First-principles data

r2SCAN run on tetragonal barium molybdenum oxide (BaMoO4) (No. 141), (101) face, O termination above Mo, O and 2 O, from the bulk band edges finished: ionization potential = 9.00 eV
r2SCAN run on orthorhombic strontium tungsten oxide (Sr2WO5) (No. 62), (100) face, half a plane of O termination above Sr, from the bulk band edges finished: ionization potential = 5.43 eV